According to r2SCAN+rVV10, Ti₂PtTe₆ [P3̄1m, No. 162] has a wavelength (dip in reflectance) of 630 nm and a reflectance (dip in reflectance) of 39 %.
At the DFT-r2SCAN level, Y6PdSi2 [P-62m] shows a wavelength (dip in reflectance) of 560 nm and a reflectance (dip in reflectance) of 39 %.
At the DFT-r2SCAN level, Au₃Rh₂Ti₃ [P6̄2m, No. 189] shows a wavelength (dip in reflectance) of 420 nm and a reflectance (dip in reflectance) of 49 %.
At the DFT-r2SCAN level, Nb₅Ba₂O₉ [P4/mmm, No. 123] shows a wavelength (dip in reflectance) of 450 nm and a reflectance (dip in reflectance) of 22 %.
At the DFT-r2SCAN level, Al₁₉Co₆Pr₂ [C2/m, No. 12] shows a wavelength (dip in reflectance) of 460 nm and a reflectance (dip in reflectance) of 50 %.
At the DFT-r2SCAN level, LaRuRhP2 [I-4m2] shows a wavelength (dip in reflectance) of 530 nm and a reflectance (dip in reflectance) of 44 %.
At the DFT-r2SCAN level, In₂TiMg [P4/mmm, No. 123] shows a wavelength (dip in reflectance) of 620 nm and a reflectance (dip in reflectance) of 51 %.
At the DFT-r2SCAN level, CaY2Zr3N6 [C2/m] shows a wavelength (dip in reflectance) of 580 nm and a reflectance (dip in reflectance) of 3 %.
At the DFT-r2SCAN level, SrPd2Si2 [I4/mmm] shows a wavelength (dip in reflectance) of 420 nm and a reflectance (dip in reflectance) of 29 %.
At the DFT-r2SCAN level, Pd₂NiSc₄ [R3̄m, No. 166] shows a wavelength (dip in reflectance) of 480 nm and a reflectance (dip in reflectance) of 34 %.
At the r2SCAN+rVV10 level, Sn₂LaTe₄ [Cmcm, No. 63] shows a wavelength (dip in reflectance) of 480 nm and a reflectance (dip in reflectance) of 45 %.
At the DFT-r2SCAN level, ordered Hf₁.₅Ti₀.₅Cu [P4mm, No. 99] shows a wavelength (dip in reflectance) of 470 nm and a reflectance (dip in reflectance) of 53 %.